Computed values

HSE06+D3 predicts that monoclinic In2Al5GaTe4S4 (space group #8) has a shortest bond length from Ga to its first coordination sphere of 2.443 Å and a maximum distance from Ga to its first-shell neighbors of 2.508 Å.